Calculated properties

HSE gives the (110) orthorhombic NiO2F surface in C222_1 (11.9 Å thick film) (remark: doubtful) an ionisation energy of 6.08 eV. HSE gives Sr2Pt3Sn in R-3m an average DOS within approximately ±0.4 eV of the Fermi level of 0.365 states/eV per atom.